Computed values

* Al0.8125In0.1875N–In0.0625Al0.6875Ga0.25N heterointerface, pseudomorphic on GaN(10−10): HSE06 + spin-orbit coupling (remark: this method failed a lab check: barrier for holes) valence band discontinuity ΔE_v (positive if higher in Al0.8125In0.1875N) -0.016 eV
* Fe3(AsO4)2(O2)4 [P-1]: r2SCAN+U principal EFG component V_zz at the As site 5.54 ×10²¹ V/m², EFG asymmetry parameter η at the As site 0.45, magnitude of e²qQ/h at the As site 41.7 MHz, highest ν_NQR(As) 21.5 MHz
* cubic Yb(110)/cubic antiperovskite Sr3BiN(110): r2SCAN+rVV10 with HSE06 band edges (remark: this method failed a lab check: a barrier's change between two metals on one substrate) p-type Schottky barrier -0.10 eV
* BaCu2GeS4 [P3121], Cu_Ge defect: HSE ε(2-/-) − E_v 1.03 eV, E_c − ε(2-/-) 1.36 eV, ε(3-/2-) − E_v 2.18 eV, E_c − ε(3-/2-) 0.21 eV
* Ca3Ge5 [P-62m]: r²SCAN visible light transmission (VLT) through a 10 nm film 32 %
* C5H9N2O8Tm [C2221]: r2SCAN+rVV10 root mean square displacement (RMSD) of O along the crystallographic a axis at 298 K 0.145 Å, root-mean-square displacement of oxygen atoms along b at 298 K 0.135 Å, root-mean-square displacement of oxygen along the c axis at 298 K 0.167 Å
* a-Al0.8Er0.2O1.5/1L-WSe2 gate stack: r²SCAN (remark: a learned potential made the glass; this method failed its lab check) gate insulator density ρ_ins 4.313 g/cm3, ε_∞ of the gate dielectric 2.882
* Tm6UO12 [R-3], C on O's site, site 18f at 0.03 0.2 0.89: r2SCAN with HSE06 band edges (remark: further charges may be stable) emission linewidth at room temperature for hole capture by the +3 charge state 0.68 eV